First-principles data

PbInHf6 (space group P4/mmm, No. 123) | r²SCAN | total magnetic moment per atom: 0.00 μB/atom
W2O3Cl4 (space group C2/m, No. 12) | r2SCAN+rVV10 | total magnetic moment per atom: 0.00 μB/atom
MgMn2Rh3O8 (space group R-3m) | r²SCAN | total magnetic moment per atom: 0.00 μB/atom
Ir2FeSb2 (space group P-6m2, No. 187) | GGA-PBE | total magnetic moment per atom: 0.37 μB/atom
S4B2Br8 (space group P-1, No. 2) | r2SCAN+D4 | total magnetic moment per atom: 0.00 μB/atom
TcOsSrNaO6 (space group P2_1, No. 4) | r²SCAN | total magnetic moment per atom: 0.00 μB/atom
MgNa2F4 (space group Pbam, No. 55) | r²SCAN | total magnetic moment per atom: 0.00 μB/atom
Mn3Sb (space group I4/mmm, No. 139) | GGA-PBE | total magnetic moment per atom: 0.27 μB/atom
Nb4NaO10 (space group Cmmm, No. 65) | r²SCAN | total magnetic moment per atom: 0.00 μB/atom
Si4BC4S (space group P3m1, No. 156) | r2SCAN+rVV10 | total magnetic moment per atom: 0.00 μB/atom
RbTlIn2Te4 (space group I422) | HSEsol | total magnetic moment per atom: 0.00 μB/atom
LiFeMoO4Cl (space group P21/m) | r²SCAN | total magnetic moment per atom: 0.00 μB/atom